* Ti2PbSrO6 in P4/mmm, -3% equibiaxial strain in (001), other strain components zero: vdW-DF-cx hole mass (harmonic mean over directions) 0.746 m_e
* PbZnSSe in Pmm2: WC hole mass (harmonic mean over directions) 0.584 m_e
* AlSc2N3 in R3: rVV10 hole mass (harmonic mean over directions) 0.622 m_e
* phenacite-type Ge3N4, +2.4% equibiaxial strain in (0001), other strain components zero: PW91 (remark: doubtful) hole mass (harmonic mean over directions) 3.294 m_e
* InPS4 in I-4, +1% uniaxial deformation along [100]: GLLB-SC (remark: doubtful) hole mass (harmonic mean over directions) 1.027 m_e
* InKP2S7 in C2, (001) in-plane biaxial strain of -2.25%: DFT (LDA) hole mass (harmonic mean over directions) 0.749 m_e
* Pb2ZrTiO6 in Pmm2, -0.75% uniaxial strain along [100]: DFT (PBEsol) (remark: doubtful) hole mass (harmonic mean over directions) 0.520 m_e
* Tl3AsS3 in R3m: rSCAN hole mass (harmonic mean over directions) 0.404 m_e
* GaNbC2 in P63mc, +3% biaxial strain in the (11-20) plane: WC (remark: doubtful: the gap is so narrow that the bands may be inverted) hole mass (harmonic mean over directions) 0.823 m_e
* ZrAl2SrO6 in R32: DFT (PBE) (remark: doubtful) hole mass (harmonic mean over directions) 1.998 m_e
* SbSCl in Pnma: r²SCAN+rVV10 hole mass (harmonic mean over directions) 0.680 m_e
* CaSrO2 in P-6m2, +2% uniaxial deformation along [1-100]: GLLB-SC hole mass (harmonic mean over directions) 1.079 m_e
* MnTiSr2O6 in Fm-3m, strained +5.4% in shear between [001] and [110]: DFT (PBE) (remark: doubtful) hole mass (harmonic mean over directions) 2.850 m_e
* MnTe in Cmc21: DFT (PBEsol) (remark: doubtful) hole mass (harmonic mean over directions) 0.756 m_e; vs measured: MnTe (hexagonal, P63/mmc): hole mass 0.47 m_e (5e+19 carriers per cm³, 77 to 240 K, p-type, from thermopower)
* Au7InO4 in C2/m: DFT (PBE) (remark: doubtful) hole mass (harmonic mean over directions) 1.015 m_e
* MoW3O12 in P4, -3.6% equibiaxial strain in (100), other strain components zero: DFT (PBEsol) (remark: doubtful) hole mass (harmonic mean over directions) 1.806 m_e, energy relative to the unstrained cell 27.75 meV/atom
* GaAgSeS in I212121: GLLB-SC hole mass (harmonic mean over directions) 0.424 m_e
* Mo3WS3Se5 in P3m1, strained +3% in shear between [0001] and [1-100]: DFT (r2SCAN) hole mass (harmonic mean over directions) 1.044 m_e
* Sn2ZrHfO8 in Cmm2: DFT (LDA) hole mass (harmonic mean over directions) 1.746 m_e
* AlGaAs2 in Pmn21: DFT (PBE) hole mass (harmonic mean over directions) 0.138 m_e
* SiO2 in P1: DFT (PBEsol) (remark: doubtful) hole mass (harmonic mean over directions) 4.667 m_e
* TaSbO5 in Pm: vdW-DF-C09 hole mass (harmonic mean over directions) 1.868 m_e
* La3YO6 in Cm: r²SCAN+rVV10 (remark: doubtful) hole mass (harmonic mean over directions) 2.162 m_e
* Zr2YNaO6 in Pmm2: DFT (PBEsol) (remark: doubtful) hole mass (harmonic mean over directions) 1.984 m_e
* TiBa3O5 in I4/mcm, P = 16 GPa: DFT (PBE) (remark: doubtful) hole mass (harmonic mean over directions) 1.119 m_e
* CdS in P63mc, (10-10) in-plane biaxial strain of +0.5%: DFT (LDA) hole mass (harmonic mean over directions) 0.258 m_e, energy relative to the unstrained cell 0.323 meV/atom, mean in-plane stress, positive in tension 0.424 GPa; vs measured: unstrained CdS (phase not stated): hole mass 0.8 m_e (weighted average)
* Ga2Al2P3As in Amm2: DFT (PBEsol) hole mass (harmonic mean over directions) 0.238 m_e
* Al3Ga3P2N4 in Cm: DFT (PBEsol) hole mass (harmonic mean over directions) 0.779 m_e
* HfSnNa2O4 in Cm: rev-vdW-DF2 (remark: doubtful) hole mass (harmonic mean over directions) 1.929 m_e
* TiHfPb2O6 in P4mm: DFT (PBEsol) hole mass (harmonic mean over directions) 0.508 m_e, shear modulus (Hill average) 52.93 GPa, Young's modulus (Hill average) 139.8 GPa, elastic constant C11 266.7 GPa, elastic constant C12 92.08 GPa
* rocksalt AgBr: DFT (LDA) hole mass (harmonic mean over directions) 0.531 m_e; vs measured: hole mass 1.1 m_e (polaron mass, cyclotron resonance)
* Ti2LuNaO6 in Amm2, P = 2.5 GPa: WC hole mass (harmonic mean over directions) 1.408 m_e